Simulation summary

formula & symmetry & system & method & remark & result \\
\hline
SnGeSb4Te8 & Pm & neutral Sb vacancy (site 2 of 4), 28-atom cell, from the pure elements & LDA & doubtful: it includes the strain energy of another functional's geometry & E$_f$ 0.92 eV \\
Na2LaRuO6 & I4/mmm & - & PBEsol+DMFT & - & maximum long-time d-shell magnetic moment in the paramagnetic phase 0.454 Bohr magnetons; largest unscreened (instantaneous) d-shell local moment 1.753 Bohr magnetons; quasiparticle mass enhancement 1/Z 1.243 \\